Simulation summary

| crystal | space group | system | functional | remark | result |
|---|---|---|---|---|---|
| InAl4P2As3 | Imm2 | (100) face, 8.0 Å film | HSE06 | - | avg. NN distance r_NN 2.409 angstrom; vertical distance between the film's topmost and bottommost nuclei 6.811 angstrom; separation of the closest pair of atoms 2.331 angstrom |
| thallium cadmium iodide (Tl3Cd2I7) | Pbam | (010) face, 7.4 Å film | PBEsol | - | avg. NN distance r_NN 2.966 angstrom; vertical distance between the film's topmost and bottommost nuclei 5.915 angstrom; separation of the closest pair of atoms 2.720 angstrom |
| calcium bismuth oxide (CaBiO3) | P2_1/c | (010) face, 6.0 Å film | HSE06 | - | avg. NN distance r_NN 2.100 angstrom; vertical distance between the film's topmost and bottommost nuclei 5.158 angstrom; separation of the closest pair of atoms 1.990 angstrom |
| strontium ruthenium nickel silicide (SrRuNiSi2) | I-4m2 | (100) face, 8.0 Å film | r²SCAN | - | avg. NN distance r_NN 2.423 angstrom; vertical distance between the film's topmost and bottommost nuclei 6.616 angstrom; separation of the closest pair of atoms 2.190 angstrom |
| Ca-Pd-Sn compound CaPd2Sn | - | (100)-cut slab, about 8 Å thick (on the ordered crystal's own axes), with Pb for the outermost Sn | PBEsol | - | avg. NN distance r_NN 2.711 angstrom; height difference Δz between the highest and lowest atoms 6.322 angstrom; nearest-neighbor distance between a substituted site and the rest of the film 2.661 angstrom |
| ZrTaCSn | P-3m1 | (10-10) face, 11.4 Å film | r²SCAN | - | avg. NN distance r_NN 2.378 angstrom; vertical distance between the film's topmost and bottommost nuclei 10.43 angstrom; separation of the closest pair of atoms 2.099 angstrom |
| HfSiC2 | Pmc2_1 | (010) face, 18.6 Å film | HSE06 | - | avg. NN distance r_NN 1.942 angstrom; vertical distance between the film's topmost and bottommost nuclei 16.30 angstrom; separation of the closest pair of atoms 1.850 angstrom |
| Yb2OS2 | P2_1/c | (010) face, 10.0 Å film | r²SCAN | - | avg. NN distance r_NN 2.336 angstrom; vertical distance between the film's topmost and bottommost nuclei 9.609 angstrom; separation of the closest pair of atoms 2.081 angstrom |
| Cr2MnZnF8 | C2/m | (100) surface, 6.8 Å film | r²SCAN | not the ground state | avg. NN distance r_NN 1.962 angstrom; vertical distance between the film's topmost and bottommost nuclei 5.570 angstrom; separation of the closest pair of atoms 1.904 angstrom |
| Ta-Pd compound TaPd8 | I4/mmm | (100) face, 4.1 Å film | r²SCAN | - | avg. NN distance r_NN 2.653 angstrom; vertical distance between the film's topmost and bottommost nuclei 2.638 angstrom; separation of the closest pair of atoms 2.591 angstrom |
| manganese silver sulfide (MnAg3S4) | I-42m | (100) face, 5.6 Å film | r²SCAN | - | avg. NN distance r_NN 2.257 angstrom; vertical distance between the film's topmost and bottommost nuclei 5.888 angstrom; separation of the closest pair of atoms 2.132 angstrom |
| Ta2Se3 | P21/m | (010) surface, 5.0 Å film | r²SCAN | - | avg. NN distance r_NN 2.524 angstrom; vertical distance between the film's topmost and bottommost nuclei 4.334 angstrom; separation of the closest pair of atoms 2.470 angstrom |